DFT results

With DFT (PBEsol), we obtain for 2D SnS (monolayer, SnS prototype) (at +4% strain along the armchair axis with the other axis held, uniform polarization reversal at fixed lattice) (remark: not checked against measurements) a transition barrier between opposite polarization states of 29.89 meV per 4-atom cell.
Calculations on a Zn atom (bonded to 4 O; 2.51 Å from the defect) at interstitial H (charge -1; as a hydroxyl; nearest metals Ga at 2.4 Å, Zn at 2.5 Å, Zn at 2.6 Å, In at 2.7 Å and In at 2.8 Å) in InGaZnO4 quenched into the amorphous state at 3 K ps⁻¹ with LAK on r2SCAN geometries (remark: such values missed their lab check; a learned potential made the glass; metals trap two of the electrons, and in HSE06 such forms are almost never as stable as charge +1; includes a lasting rearrangement of the glass) yield a nuclear quadrupole coupling constant C_Q of ⁶⁷Zn of 18.9 MHz.